DFT results

Y5AgS4 [C2/m]
functional: DFT-r2SCAN
Ag 4d partial density of states at the Fermi level per eV per Ag atom: 0.057
Y 4d partial density of states at the Fermi level per eV per Y atom: 0.74
S 3p partial density of states at the Fermi level per eV per S atom: 0.085

Au8Ga2Si [C2/m]
functional: DFT-r2SCAN
Au 5d partial density of states at the Fermi level per eV per Au atom: 0.082
Ga 4s partial density of states at the Fermi level per eV per Ga atom: 0.15
Ga 4p partial density of states at the Fermi level per eV per Ga atom: 0.25
Si 3p partial density of states at the Fermi level per eV per Si atom: 0.37